## double perovskite Ca2FeOsO6 (space group P21/c, no. 14), temperature: 300 K
r2SCAN+U results
single-grain lattice thermal conductivity κl (a axis, 100 nm grain): 3.9 W/m-K
b-axis lattice thermal conductivity of a single 100 nm grain: 3.8 W/m-K
phonon thermal conductivity in the c direction inside one 100 nm grain: 4.1 W/m-K

## BaLaSi4N7 (space group P63mc, no. 186), temperature: 300 K
r²SCAN results
single-grain lattice thermal conductivity κl (a axis, 100 nm grain): 2.4 W/m-K
b-axis lattice thermal conductivity of a single 100 nm grain: 2.4 W/m-K
phonon thermal conductivity in the c direction inside one 100 nm grain: 2.7 W/m-K

## Ba2CuAsO (space group P21/m, no. 11), temperature: 300 K
r2SCAN+rVV10 results
single-grain lattice thermal conductivity κl (a axis, 100 nm grain): 1.3 W/m-K
b-axis lattice thermal conductivity of a single 100 nm grain: 2.2 W/m-K
phonon thermal conductivity in the c direction inside one 100 nm grain: 1.4 W/m-K

## ZrTeO5 (space group C2/c, no. 15), temperature: 300 K
r²SCAN results
single-grain lattice thermal conductivity κl (a axis, 100 nm grain): 13 W/m-K
b-axis lattice thermal conductivity of a single 100 nm grain: 6.7 W/m-K
phonon thermal conductivity in the c direction inside one 100 nm grain: 7.1 W/m-K

## Ba2Cu(BO3)2 (space group C2/m, no. 12), temperature: 600 K
r²SCAN results
single-grain lattice thermal conductivity κl (a axis, 100 nm grain): 0.92 W/m-K
b-axis lattice thermal conductivity of a single 100 nm grain: 2.3 W/m-K
phonon thermal conductivity in the c direction inside one 100 nm grain: 1.2 W/m-K

## BaAlSi4O3N5 (space group Cmc21, no. 36), temperature: 600 K
r²SCAN results
single-grain lattice thermal conductivity κl (a axis, 100 nm grain): 2.8 W/m-K
b-axis lattice thermal conductivity of a single 100 nm grain: 1.6 W/m-K
phonon thermal conductivity in the c direction inside one 100 nm grain: 2.0 W/m-K

## AgInGeSe4 (space group I-4, no. 82), temperature: 300 K
r2SCAN+rVV10 results
single-grain lattice thermal conductivity κl (a axis, 100 nm grain): 0.94 W/m-K
b-axis lattice thermal conductivity of a single 100 nm grain: 0.94 W/m-K
phonon thermal conductivity in the c direction inside one 100 nm grain: 1.2 W/m-K

## RbMgP (space group P4/nmm), at 300 K
r2SCAN+rVV10 results
single-grain lattice thermal conductivity κl (a axis, 100 nm grain): 3.7 W/m-K
b-axis lattice thermal conductivity of a single 100 nm grain: 3.7 W/m-K
phonon thermal conductivity in the c direction inside one 100 nm grain: 1.0 W/m-K

## Ba2SiTe2S2 (space group P21/m, no. 11), temperature: 600 K
r2SCAN+rVV10 results
single-grain lattice thermal conductivity κl (a axis, 100 nm grain): 0.52 W/m-K
b-axis lattice thermal conductivity of a single 100 nm grain: 0.84 W/m-K
phonon thermal conductivity in the c direction inside one 100 nm grain: 0.56 W/m-K

## Li2ZrTeO6 (space group R3, no. 146), temperature: 600 K
r²SCAN results
single-grain lattice thermal conductivity κl (a axis, 100 nm grain): 3.1 W/m-K
b-axis lattice thermal conductivity of a single 100 nm grain: 3.1 W/m-K
phonon thermal conductivity in the c direction inside one 100 nm grain: 3.3 W/m-K

## Ti3GeO8 (space group C222, no. 21), temperature: 300 K
r²SCAN results
single-grain lattice thermal conductivity κl (a axis, 100 nm grain): 9.1 W/m-K
b-axis lattice thermal conductivity of a single 100 nm grain: 4.7 W/m-K
phonon thermal conductivity in the c direction inside one 100 nm grain: 8.9 W/m-K

## MgB2C2 (space group Pnnm, no. 58), temperature: 300 K
r²SCAN results
single-grain lattice thermal conductivity κl (a axis, 100 nm grain): 35 W/m-K
b-axis lattice thermal conductivity of a single 100 nm grain: 7.3 W/m-K
phonon thermal conductivity in the c direction inside one 100 nm grain: 55 W/m-K

## LaYS3 (space group Pnma), at 600 K
r2SCAN+rVV10 results
single-grain lattice thermal conductivity κl (a axis, 100 nm grain): 0.75 W/m-K
b-axis lattice thermal conductivity of a single 100 nm grain: 0.71 W/m-K
phonon thermal conductivity in the c direction inside one 100 nm grain: 0.64 W/m-K

## AlCrSe3 (space group Pnma, no. 62), temperature: 600 K
r²SCAN results
single-grain lattice thermal conductivity κl (a axis, 100 nm grain): 1.5 W/m-K
b-axis lattice thermal conductivity of a single 100 nm grain: 7.9 W/m-K
phonon thermal conductivity in the c direction inside one 100 nm grain: 1.6 W/m-K

## ordered Sr0.5Ca0.5F2 (space group P4/mmm, no. 123), temperature: 300 K
r²SCAN results
single-grain lattice thermal conductivity κl (a axis, 100 nm grain): 4.7 W/m-K
b-axis lattice thermal conductivity of a single 100 nm grain: 4.7 W/m-K
phonon thermal conductivity in the c direction inside one 100 nm grain: 3.6 W/m-K

## β-PbTeO3, temperature: 300 K
r²SCAN results
single-grain lattice thermal conductivity κl (a axis, 100 nm grain): 0.64 W/m-K
b-axis lattice thermal conductivity of a single 100 nm grain: 0.64 W/m-K
phonon thermal conductivity in the c direction inside one 100 nm grain: 0.70 W/m-K

## Ga2Se2S (space group Cc, no. 9), temperature: 600 K
r²SCAN results
single-grain lattice thermal conductivity κl (a axis, 100 nm grain): 1.9 W/m-K
b-axis lattice thermal conductivity of a single 100 nm grain: 1.6 W/m-K
phonon thermal conductivity in the c direction inside one 100 nm grain: 2.5 W/m-K

## K2ZrGe2O7 (space group C2/c, no. 15), temperature: 600 K
r²SCAN results
single-grain lattice thermal conductivity κl (a axis, 100 nm grain): 1.4 W/m-K
b-axis lattice thermal conductivity of a single 100 nm grain: 1.4 W/m-K
phonon thermal conductivity in the c direction inside one 100 nm grain: 1.3 W/m-K

## MnGaAlSe4 (space group I-4, no. 82), temperature: 300 K
r2SCAN+rVV10 results
single-grain lattice thermal conductivity κl (a axis, 100 nm grain): 2.9 W/m-K
b-axis lattice thermal conductivity of a single 100 nm grain: 2.9 W/m-K
phonon thermal conductivity in the c direction inside one 100 nm grain: 4.1 W/m-K

## MgGaAlS4 (space group I-4, no. 82), temperature: 600 K
r²SCAN results
single-grain lattice thermal conductivity κl (a axis, 100 nm grain): 3.0 W/m-K
b-axis lattice thermal conductivity of a single 100 nm grain: 3.0 W/m-K
phonon thermal conductivity in the c direction inside one 100 nm grain: 4.3 W/m-K

## Y3AlVS7 (space group P63, no. 173), temperature: 300 K
r²SCAN results
single-grain lattice thermal conductivity κl (a axis, 100 nm grain): 1.2 W/m-K
b-axis lattice thermal conductivity of a single 100 nm grain: 1.2 W/m-K
phonon thermal conductivity in the c direction inside one 100 nm grain: 2.2 W/m-K

## Dy2OS2 (space group Pnma, no. 62), temperature: 600 K
r²SCAN results
single-grain lattice thermal conductivity κl (a axis, 100 nm grain): 0.83 W/m-K
b-axis lattice thermal conductivity of a single 100 nm grain: 2.9 W/m-K
phonon thermal conductivity in the c direction inside one 100 nm grain: 1.3 W/m-K

## BaCrTeO6 (space group C2), at 300 K
r²SCAN results
single-grain lattice thermal conductivity κl (a axis, 100 nm grain): 3.1 W/m-K
b-axis lattice thermal conductivity of a single 100 nm grain: 3.1 W/m-K
phonon thermal conductivity in the c direction inside one 100 nm grain: 1.6 W/m-K

## Na2SiO3 (space group Cmc21, no. 36), temperature: 600 K
r²SCAN results
single-grain lattice thermal conductivity κl (a axis, 100 nm grain): 2.1 W/m-K
b-axis lattice thermal conductivity of a single 100 nm grain: 2.3 W/m-K
phonon thermal conductivity in the c direction inside one 100 nm grain: 3.5 W/m-K